Computed values

Q: What does HISS give for C on O's site next to interstitial H in monoclinic HfO2 in P21/c (on the O site with 4 Hf neighbours at a mean 2.20 Å, net spin 1 μB at charge 0 and 0 μB at charge -1, in a metastable form at charge 0) (remark: one charge is never the lowest (negative U); such values missed their lab check)?
A: The E$_{rel}$ (q = 0, from the q = -1 geometry) is 1.12 eV, the Huang–Rhys factor S for relaxation in charge state 0 from the geometry of charge state -1 is 29, the effective harmonic phonon energy of the q = 0 potential energy curve in the 0/-1 configuration coordinate diagram is 33 meV, the E$_{rel}$ (q = -1, from the q = 0 geometry) is 1.16 eV, the Huang–Rhys factor S for relaxation in charge state -1 from the geometry of charge state 0 is 29 and the effective harmonic phonon energy of the q = -1 potential energy curve in the 0/-1 configuration coordinate diagram is 35 meV.